{"compound": "β-phase Si3N4 (0001) surface with areal densities of 6.0 NH2/nm² and 6.0 NH/nm²", "system": "band of the symmetric Si-N stretch of NH bonded to two Si (mixed with the rock of CH3 bonded to Si; symmetric Si-C stretch of CH3 bonded to Si; one mode per cell) at the reacting site after the step N-H* + SiMe2(NMe2)2 → N-SiMe2(NMe2)* + HNMe2, 1.5 nm² cell", "method": "r²SCAN+rVV10", "remark": "not checked against measurements; the product may have lower forms; less sure, as it couples to atoms that were held", "infrared intensity I⊥ (per cell, field perpendicular to the surface plane) [km/mol]": 2.0}
{"compound": "substrate-free Hf0.5Zr0.5O2 film with a thickness of 3 cation layers, cut parallel to the (100) plane of the polar Pca21 crystal", "system": "polar axis c, Hf and Zr in alternate planes, bare, faces named by its polarization as cut", "method": "r²SCAN+rVV10", "remark": "not checked against measurements; the film left that phase as it relaxed, and what it became depends on the search", "surface excess stress per side of the slab, parallel to the 5.04 Å cell axis (negative if compressive) [N/m]": 0.70, "surface excess stress per side of the slab, at right angles to the 5.04 Å cell axis (negative if compressive) [N/m]": 0.81, "magnitude of the excess shear stress per face along the 5.04 Å cell edge [N/m]": 0.22}
{"compound": "atomic I adsorbed on Si-terminated NbSi2(10-12)", "method": "rev-vdW-DF2", "remark": "this method missed its lab check on binding energies", "ΔG_ads (harmonic approximation, 200 °C, 10 Pa) [eV]": -1.82, "ΔG_ads (harmonic approximation, 300 °C, 10 Pa) [eV]": -1.61, "ΔG_ads (harmonic approximation, 400 °C, 10 Pa) [eV]": -1.40}
{"compound": "T-phase (P4mm) PbTiO3 (001) layer between two grounded Pt (001) contacts", "system": "17 cation planes thick, ending in PbO, fcc Pt strained to fit the film, abrupt single-domain model, with Ca in place of all the outermost cations at its top interface, polarized toward the top interface, planes counted from the interface that the polarization points away from", "method": "r²SCAN+rVV10", "remark": "not checked against measurements", "layer-averaged cation Bader charge (cation layer 13) [e]": 1.44, "layer-averaged cation Bader charge (cation layer 14) [e]": 2.31, "layer-averaged cation Bader charge (cation layer 15) [e]": 1.43, "layer-averaged cation Bader charge (cation layer 16) [e]": 2.26, "layer-averaged cation Bader charge (cation layer 17) [e]": 1.57}
{"compound": "transition state of the gas-phase protolysis Pt(CH3)2(cod) + HI → Pt(CH3)(cod)I + CH4", "system": "singlet path; cod: 1,5-cyclooctadiene", "method": "ωB97X-D3(BJ)", "r(Pt–C) for the bond being broken [Å]": 2.18, "Pt-C Mayer bond order (breaking bond)": 0.64, "r(H–I) for the bond being broken [Å]": 1.95, "H-I Mayer bond order (breaking bond)": 0.52, "incipient Pt–I bond distance [Å]": 3.36, "MBO of the forming Pt–I bond": 0.18}
{"compound": "amorphous InGaZnO_x (In/Ga/Zn molar ratio 2/2/1)", "system": "Zn atom (bonded to 5 O; 2.50 Å from the defect) at interstitial H (charge +1; as a hydroxyl; nearest metals Ga at 2.3 Å, Ga at 2.3 Å, Zn at 2.4 Å, Zn at 2.5 Å and In at 2.6 Å)", "method": "DFT (r2SCAN)", "remark": "such values missed their lab check; a learned potential made the glass; includes a lasting rearrangement of the glass", "⁶⁷Zn quadrupolar coupling constant C_Q [MHz]": -22.3, "quadrupolar asymmetry parameter ηQ": 0.46}
{"compound": "bare Ru(0001) surface", "system": "O atom (in C9H10O3Ru; bonded to C) of reacted tricarbonyl(2,3-dimethylbutadiene)ruthenium (split into C8H10O2Ru (on Ru) and CO (on Ru)), coverage 0.99 per nm²", "method": "r²SCAN on r²SCAN+rVV10 geometries", "remark": "other products may be lower; a charge-transfer final state, so the main line may lie higher", "Bader charge on O in the core-hole state, including the charge of the hole [e]": -0.73, "Bader electrons gained by the adsorbate upon core-hole creation (overestimates the charge transfer)": 0.90}
{"compound": "an O vacancy near the interface of amorphous HfO2 on amorphous InGaZnO4", "system": "5.2 Å into the amorphous InGaZnO4 from interface 2, at a site bonded to 1 Ga + 2 In, Fermi level at the VBM of amorphous InGaZnO4, against O2 molecules", "method": "DFT (r2SCAN)", "remark": "one site in one model; includes a wider rearrangement of the stack; not converged with the cell's size; a lower structure may be missing; not checked against measurements", "defect formation energy in charge state +2 [eV]": -0.05}